DFT results

* N-doped amorphous In-Zn-O (one N_O, In:Zn = 5:1), charge 0, with N bonded to In at 2.10 Å, In at 2.14 Å, In at 2.20 Å, In at 2.39 Å: r²SCAN (remark: a learned potential made the glass) Bader charge q_Bader of that N -1.19 e
* N occupying the oxygen site in a-InGaZnO4, charge 0, with N bonded to Zn at 1.90 Å, In at 2.10 Å, In at 2.17 Å, In at 2.48 Å: r²SCAN (remark: a learned potential made the glass) Bader charge q_Bader of that N -1.17 e
* N on O's site in amorphous In-Zn oxide (In:Zn = 2:1), charge 0, with N bonded to In at 2.12 Å, In at 2.15 Å, In at 2.24 Å, In at 2.24 Å: r²SCAN (remark: a learned potential made the glass) Bader charge q_Bader of that N -1.24 e